Calculated properties

With DFT (LDA), we obtain for the rubidium hafnium selenide Rb4HfSe4 in No. 121 (+2.25% biaxial strain parallel to (001), zero out-of-plane strain) a calculated min. direct gap of 1.953 eV.
Calculations on N2O in Pnma (+1.12% shear strain between [001] and [100]) with mTASK yield a calculated min. direct gap of 7.765 eV.
With hybrid DFT (HSE06), we obtain for thortveitite (Sc2Si2O7) a calculated min. direct gap of 6.640 eV.
With r²SCANh, we obtain for Pb3STeSe in No. 12 (-2.4% (100) biaxial strain) a calculated min. direct gap of 1.061 eV, an energy difference ΔE with respect to the unstrained lattice of 7.507 meV per atom and a mean in-plane stress σ_∥ (positive = tensile) of -1.694 GPa.
Calculations on Na2LaYSe4 in P2/m with hybrid DFT (HSE06) yield a calculated min. direct gap of 2.839 eV.
Calculations on the lithium actinium iron hydride LiAcFeH6 in No. 156 (-1.5% strain along [0001], no Poisson relaxation) with DFT-PBEsol yield a calculated min. direct gap of 0.545 eV.
Calculations on BaSrZn2Cl8 in I-4 with DD-r²SCANH yield a calculated min. direct gap of 7.664 eV and a median photon energy of the optical transitions of 12.69 eV.
Calculations on the bismuth thallium fluoride BiTlF6 in No. 225 (+2.4% strain along [001], no Poisson relaxation) with DFT-PBEsol yield a calculated min. direct gap of 2.739 eV.
Calculations on Cd3ZnS2Se2 in No. 156 with DFT (LDA) yield a calculated min. direct gap of 0.421 eV.
With hybrid DFT (HSE06), we obtain for GaAlPSb in Pmc21 a calculated min. direct gap of 0.922 eV.
With hybrid DFT (HSE06), we obtain for the yttrium scandium gallium nitride Y2ScGaN4 in No. 65 (in the unit cell of Y2ScInN4) a calculated min. direct gap of 1.668 eV.
With RS-DDH, we obtain for KCN in No. 160 (external pressure of 20 GPa) a calculated min. direct gap of 8.289 eV.